1. AlSbTe₃ (R3m): HSE06 with spin-orbit coupling excess of the least direct gap over the band gap by HSE06 with spin-orbit coupling 0.36 eV, narrowing of HSE06's band gap by spin-orbit coupling 0.15 eV
2. CuAu₂TaTe₄ (Pma2): HSE06 with spin-orbit coupling excess of the least direct gap over the band gap by HSE06 with spin-orbit coupling 0.01 eV, narrowing of HSE06's band gap by spin-orbit coupling 0.15 eV
3. Be₂GeSiAs₄ (C2): HSE06 with spin-orbit coupling excess of the least direct gap over the band gap by HSE06 with spin-orbit coupling 0.15 eV, narrowing of HSE06's band gap by spin-orbit coupling 0.11 eV
4. CdSiP2 (I-42d): HSE06 with spin-orbit coupling excess of the least direct gap over the band gap by HSE06 with spin-orbit coupling 0.00 eV, narrowing of HSE06's band gap by spin-orbit coupling 0.00 eV
5. RaSnAs2 (I4/mcm): HSE06 with spin-orbit coupling excess of the least direct gap over the band gap by HSE06 with spin-orbit coupling 1.03 eV, narrowing of HSE06's band gap by spin-orbit coupling 0.23 eV
6. BaPbS₄ (C2): HSE06 with spin-orbit coupling excess of the least direct gap over the band gap by HSE06 with spin-orbit coupling 0.12 eV, narrowing of HSE06's band gap by spin-orbit coupling 0.12 eV
7. In₃Al₇Sb₁₀ (C222): HSE06 with spin-orbit coupling excess of the least direct gap over the band gap by HSE06 with spin-orbit coupling 0.06 eV, narrowing of HSE06's band gap by spin-orbit coupling 0.22 eV
8. B₄AsP₃ (P3m1): HSE06 with spin-orbit coupling excess of the least direct gap over the band gap by HSE06 with spin-orbit coupling 1.71 eV, narrowing of HSE06's band gap by spin-orbit coupling 0.06 eV